With r2SCAN, we obtain for Ti3O5 in C2/m a nearest neighbours (Ti–O) of 1.87 Å.
With HSE06, we obtain for the (20-1) surface of Sr2MgTeO6 in C2/m (ending in half a plane of Mg over SrO2, from the bulk band edges) an electron affinity of 0.79 eV.
Calculations on the AgCuAl$_{2}$O$_{4}$(10$\bar{1}$0) surface in P$\bar{6}$m2, hexagonal (outermost layer CuO$_{2}$, subsurface 2 Al, from the bulk band edges) with r2SCAN yield an ionization potential of 5.07 eV.
With r2SCAN, we obtain for the tetragonal SrCuO$_{2}$(001) surface (outermost layer a half-occupied layer of CuO$_{2}$, subsurface Sr) a tensile surface stress averaged over directions of -1.0 N/m.
With r²SCAN+rVV10 with HSE06 band edges, we obtain for a F-for-Se substitution in MgHgSe$_{2}$ in P$\bar{4}$m2, tetragonal a transition level above valence band (+1/-1) of 1.29 eV and a transition level below conduction band (+1/-1) of 0.22 eV.
With r2SCAN, we obtain for a neutral Si vacancy in hexagonal Mn5Si3 in P63/mcm (Si-rich) a unrelaxed formation energy of 2.80 eV and a change of net moment of 1.9 μB.
Calculations on a Se-on-In antisite defect in In$_{3}$AsSe$_{6}$ in P$\bar{1}$, triclinic (2i Wyckoff site with reduced coordinates (0.35, 0.64, 0.64)) with r²SCAN+rVV10 with HSE06 band edges yield a zero phonon line (hole capture at charge 0) of 0.85 eV, a relaxation energy (hole capture at charge 0) of 0.49 eV, a mean phonon energy (hole capture at charge 0) of 13 meV, a lower bound on the Huang Rhys factor (hole capture at charge 0) of 36.8 and a classical barrier to nonradiative capture (hole capture at charge 0) of 0.07 eV.
Calculations on interstitial Ca diffusion in gallium antimonide (GaSb) (2+ charge state) with r2SCAN yield a migration barrier (in all three dimensions) of 1.49 eV.
With r²SCAN with HSE06 band edges, we obtain for a Mg-for-In substitution in InGa$_{7}$N$_{8}$ in Cm, monoclinic a transition level above valence band (0/-1) of 0.12 eV and a transition level below conduction band (0/-1) of 2.57 eV.
Calculations on a (001) slab of gittinsite (CaZrSi$_{2}$O$_{7}$) (outermost layer a half-occupied layer of O, subsurface Si, from the bulk band edges) with HSE06 yield an ionization potential of 11.33 eV.
With r²SCAN with HSE06 band edges, we obtain for a Li-for-Sr substitution in Sr$_{2}$ZnO$_{3}$ in Pnma, orthorhombic (direct coordinates 0.22 0.25 0.95, Wyckoff symbol 4c) (remark: further charges may be stable) a unpaired electrons (charge 0) of 1 and a unpaired electrons (charge -1) of 0.00.
Calculations on the Mn$_{5}$Ge$_{3}$(0001) surface in P6$_{3}$/mcm, hexagonal (outermost layer Mn$_{3}$Ge$_{3}$, subsurface 2 Mn) with r2SCAN yield a work function of 4.48 eV.
With r2SCAN, we obtain for Bi2NiO6 in P42/mnm a volume of 12.5 Å³ per atom.
With r²SCAN with HSE06 band edges, we obtain for a Li-for-Hg substitution in Ag$_{2}$HgGeS$_{4}$ in I$\bar{4}$2m, tetragonal (under the most favorable growth conditions for the defect) a formation energy with Fermi level in mid gap of 0.29 eV.
Calculations on the (110) surface of Sn2WO5 in P21/c (ending in SnO over O, half a plane of Sn2O2 and SnWO, from the bulk band edges) with HSE06 yield an electron affinity of 3.33 eV.
With r²SCAN+rVV10 with HSE06 band edges, we obtain for a Mg-for-Nd substitution in TlNdS$_{2}$ in R$\bar{3}$m, rhombohedral (under the most favorable growth conditions for the defect) a formation energy with Fermi level in mid gap of -0.04 eV.
With r2SCAN, we obtain for the (101) surface of SrNi2Ge2 in I4/mmm (ending in Ge over Ni) an outer atoms move out from slab middle (Ge) of 0.01 Å.
Calculations on the LaCu$_{2}$O$_{4}$(001) surface in I4$_{1}$/a, tetragonal (outermost layer a half-occupied layer of Cu, subsurface 2 O, from the bulk band edges) with r2SCAN yield an electron affinity of 3.95 eV.
With r²SCAN with HSE06 band edges, we obtain for N on S's site in zinc-blende CdS in F-43m (in the growth that favours it most) a formation energy with Fermi level in mid gap of 3.17 eV.
With HSE06, we obtain for a Li-for-Ga substitution next to a H interstitial in gallium nitride (GaN) a binding energy (positive if they attract) (Li_Ga(0) + H_i(+1) → Li_Ga–H_i(+1)) of 1.49 eV, a binding energy (positive if they attract) (Li_Ga(-1) + H_i(+1) → Li_Ga–H_i(0)) of 2.01 eV and a binding energy (positive if they attract) (Li_Ga(-2) + H_i(+1) → Li_Ga–H_i(-1)) of 2.63 eV.
With r²SCAN with HSE06 band edges, we obtain for Zr vacancy in HfZr3O8 in I-42m (site 2b at 0 0 0.5, in the growth that favours it most) a formation energy with Fermi level in mid gap of 1.64 eV.
With HSE06, we obtain for an O vacancy in tin monoxide (SnO) in Pmn2$_{1}$, orthorhombic (remark: further charges may be stable) a transition level above valence band (+2/+1) of 0.64 eV, a transition level below conduction band (+2/+1) of 1.44 eV, a transition level above valence band (+1/0) of 0.77 eV and a transition level below conduction band (+1/0) of 1.31 eV.
Calculations on a statistically disordered mixed crystal of Sb$_{0.036}$B$_{0.964}$N in P6$_{3}$/mmc, hexagonal with r²SCAN+rVV10 (remark: The cell didn't keep the structure that is given, since its atoms moved up to 1.2 Å from their sites, so its values are those of a distorted form) yield a formation energy of -1.30 eV per atom.
With r²SCAN with HSE06 band edges, we obtain for a S vacancy in SrSF in Cmce, orthorhombic (under the most favorable growth conditions for the defect) a formation energy with Fermi level in mid gap of 0.78 eV.